DFT results

Compound; Symmetry; Case; Theory; Remark; Formation energy E_f [eV]
In2Ga2S3Se; R3m; neutral V_Se, 32-atom host supercell, chemical potentials taken from the elemental phases; rVV10; -; 2.68
Rh3PtGa2; P2/m; neutral O interstitial, 24-atom cell, from the pure elements; DFT (PBEsol); -; 0.88
Mg3Ag2Al7; R-3m; neutral Al_Ag, 48-atom host supercell, chemical potentials taken from the elemental phases; PET-OMat-S (machine-learned potential); -; 0.51
Sb2S2Se; C2/m; neutral S vacancy (2-fold site), 30-atom cell, from the pure elements; r²SCAN+D3(BJ); doubtful: it includes the strain energy of another functional's geometry; 1.72
W3VS7Se; Pm; neutral Vac_S (site 3 of 7), 24-atom host supercell, chemical potentials taken from the elemental phases; HSE06+D3(BJ); doubtful: it includes the strain energy of another functional's geometry; 3.57
Rb2O; R-3m; neutral Rb vacancy (site 2 of 2), 24-atom cell, Rb-rich; DFT (PBEsol); -; 1.94
Y6AlTe2; P-62m; neutral Te_i, 27-atom host supercell, chemical potentials taken from the elemental phases; PET-OMAD-S (machine-learned potential); -; -0.14
InAl4P4Sb; R3m; neutral In-on-Al antisite (site 4 of 4), 40-atom cell, from the pure elements; DFT (PBEsol); -; 0.62